First-principles data

[r2SCAN meta-GGA] vacancy-compensated Ca-doped Pca2₁ Hf₀.₂₅Zr₀.₇₅O₂, Ca on 6.25% of cation sites and vacancies on 3.12% of O sites, mechanically free, single Zr₂₃Hf₇Ca₂O₆₂ SQS, monodomain, long axis as 1, polarization as 3, sign of P taken from the fluorite reference (remark: not checked against measurements): elastic stiffness coefficient c44 (Voigt notation) = 80 GPa, elastic stiffness coefficient c55 (Voigt notation) = 70 GPa, elastic stiffness coefficient c66 (Voigt notation) = 101 GPa
[DFT (PBEsol)] polar orthorhombic (Pca21) HfO2 with S on 3.12% of the anion sites, stress-free, Hf32O62S2 cell, single domain, axis 1 the long one and 3 along the polarization as counted from fluorite (remark: not checked against measurements): elastic stiffness coefficient c44 (Voigt notation) = 80 GPa, elastic stiffness coefficient c55 (Voigt notation) = 91 GPa, elastic stiffness coefficient c66 (Voigt notation) = 130 GPa
[r2SCAN+rVV10] polar orthorhombic (Pca21) Hf0.25Zr0.75O2 with La on 6.25% of the cation sites and compensating vacancies on 1.56% of the O sites, stress-free, one quasi-random Zr23Hf7La2O63 cell, single domain, axis 1 the long one and 3 along the polarization as counted from fluorite (remark: not checked against measurements): elastic stiffness coefficient c44 (Voigt notation) = 84 GPa, elastic stiffness coefficient c55 (Voigt notation) = 79 GPa, elastic stiffness coefficient c66 (Voigt notation) = 111 GPa
[r2SCAN+rVV10] polar o-phase HfO₂ (Pca2_1) doped with Sr on 3.12% of cation sites, with 1.56% of the O sites vacant for charge compensation and a further 1.56% vacant uncompensated, mechanically free, single Hf₃₁SrO₆₂ SQS, monodomain, long axis as 1, polarization as 3, sign of P taken from the fluorite reference (remark: not checked against measurements): elastic stiffness coefficient c44 (Voigt notation) = 93 GPa, elastic stiffness coefficient c55 (Voigt notation) = 90 GPa, elastic stiffness coefficient c66 (Voigt notation) = 125 GPa
[DFT-LDA] Hf₀.₅Zr₀.₅O₂ (polar orthorhombic, Pca2_1) co-doped with Gd on 6.25% and Ti on 3.12% of cation sites, with charge-compensating vacancies on 1.56% of the O sublattice, mechanically free, single Zr₁₅Hf₁₄Gd₂TiO₆₃ SQS, monodomain, long axis as 1, polarization as 3, sign of P taken from the fluorite reference (remark: not checked against measurements): elastic stiffness coefficient c44 (Voigt notation) = 80 GPa, elastic stiffness coefficient c55 (Voigt notation) = 81 GPa, elastic stiffness coefficient c66 (Voigt notation) = 118 GPa
[DFT-LDA] polar orthorhombic ZrO₂ (space group Pca2_1) with 3.12% of the cations replaced by Ga and 3.12% by V, mechanically free, single Zr₃₀GaVO₆₄ SQS, monodomain, long axis as 1, polarization as 3, sign of P taken from the fluorite reference (remark: not checked against measurements): elastic stiffness coefficient c44 (Voigt notation) = 77 GPa, elastic stiffness coefficient c55 (Voigt notation) = 78 GPa, elastic stiffness coefficient c66 (Voigt notation) = 111 GPa
[DFT-LDA] polar orthorhombic HfO₂ (space group Pca2_1) with 6.25% of the cations replaced by Y and 3.12% of the anions replaced by H, mechanically free, single Hf₃₀Y₂O₆₂H₂ SQS, monodomain, long axis as 1, polarization as 3, sign of P taken from the fluorite reference (remark: not checked against measurements): elastic stiffness coefficient c44 (Voigt notation) = 92 GPa, elastic stiffness coefficient c55 (Voigt notation) = 94 GPa, elastic stiffness coefficient c66 (Voigt notation) = 133 GPa
[DFT (PBEsol)] polar orthorhombic Hf₀.₅Zr₀.₅O₂ (space group Pca2_1) with 3.12% of the cations replaced by Mg and 6.25% by Ta, mechanically free, single Zr₁₅Hf₁₄Ta₂MgO₆₄ SQS, monodomain, long axis as 1, polarization as 3, sign of P taken from the fluorite reference (remark: not checked against measurements): elastic stiffness coefficient c44 (Voigt notation) = 84 GPa, elastic stiffness coefficient c55 (Voigt notation) = 85 GPa, elastic stiffness coefficient c66 (Voigt notation) = 122 GPa